Calculated properties

| formula | symmetry | functional | remark | highest phonon wavenumber at q = 0 (without LO–TO splitting) [cm-1] |
|---|---|---|---|---|
| trigonal In3ScAl2N6 | P31m, trigonal | PET-MAD-S 1.6 (machine-learned potential) | without LO-TO splitting | 695 |